Er₅Ga₃ [P6₃/mcm]
functional: r²SCAN+rVV10
crystal density: 8.75 g cm⁻³
E_hull (compound itself excluded from the hull): 36 meV/atom
DOS at EF: 0.92 per eV per atom

TiCoB [P-62m], no spin
functional: r²SCAN
crystal density: 6.44 g cm⁻³
crystal binding energy relative to isolated atoms: 5.88 eV atom⁻¹
DOS at EF: 0.274 per eV per atom

MnFe₃GeSi₃ [R3]
functional: r²SCAN
crystal density: 6.74 g cm⁻³
crystal binding energy relative to isolated atoms: 4.56 eV atom⁻¹
DOS at EF: 0.285 per eV per atom

CaNd₃Te₄ [R3̄m]
functional: r²SCAN
crystal density: 6.29 g cm⁻³
E_hull (compound itself excluded from the hull): 21 meV/atom
DOS at EF: 0.43 per eV per atom

Sc₅W₃IrHg [R3m]
functional: r²SCAN+rVV10
crystal density: 10.59 g cm⁻³
E_hull (compound itself excluded from the hull): 484 meV/atom
crystal binding energy relative to isolated atoms: 5.38 eV atom⁻¹
DOS at EF: 0.68 per eV per atom

Ta₇Ir₆B₈ [P6/m]
functional: r²SCAN
crystal density: 16.67 g cm⁻³
E_hull (compound itself excluded from the hull): 68 meV/atom
crystal binding energy relative to isolated atoms: 7.75 eV atom⁻¹
DOS at EF: 0.34 per eV per atom

Ti₂Mo₂In [I4/mmm]
functional: r²SCAN
crystal density: 7.86 g cm⁻³
crystal binding energy relative to isolated atoms: 4.78 eV atom⁻¹
DOS at EF: 0.697 per eV per atom

Sn27O52 [P2/m]
functional: r²SCAN
crystal density: 6.47 g cm⁻³
E_hull (compound itself excluded from the hull): 22 meV/atom
crystal binding energy relative to isolated atoms: 4.81 eV atom⁻¹